First-principles data

Within GGA-PBEsol, Sn substituting for Cr (12-fold site) in LaCrOSe2 (C2/m) (1 in 6) is found to have a substitution energy E_sub of 1.18 eV.
Ni2RuSi5V (Imm2) was studied in r²SCAN-L, where its mean density of states in a window of roughly ±0.4 eV centred on E_F equals 0.307 states/eV per atom.
Within BEEF-vdW, Hf2NbTe6 (C2/m) is found to have a theoretical E_g of 0.00 eV.
Within DFT-LDA, Al7Co3Ni4 (P4mm) is found to have a mean density of states in a window of roughly ±0.4 eV centred on E_F of 0.493 states/eV per atom.
Within DFT-LDA, Ir on the Co site (Ir_Co) in CoGa5U (P4/mmm) (substitution level 1/4) is found to have a substitution energy E_sub of -0.53 eV.
Within r2SCAN meta-GGA, Sb4V5(110) surface (I4/m) (20.7 Å slab) is found to have a workfunction of 4.41 eV.
Within DFT-LDA, a neutral Se interstitial (Se_i) in PScSeZr (R3m) (52-atom host supercell) is found to have a mean density of states in a window of roughly ±0.4 eV centred on E_F of 0.375 states/eV per atom.
Within SG4, Al4CuNi2Pt(110) surface (P4mm) (6.2 Å slab) (remark: doubtful: it includes the strain energy of another functional's geometry) is found to have a surface energy of 1.59 J/m².